First-principles data

Task: estimate the r2SCAN meta-GGA result for CPbSn2 (Pmn2_1).
Answer: crystallographic density D_x 7.178 g/cc, mean nearest-neighbour (NN) spacing 2.228 Å, a-axis lattice constant 3.534 Å, b 7.117 Å, lattice parameter c 8.402 Å and mean nearest-neighbor distance d_NN(Pb) 2.342 Å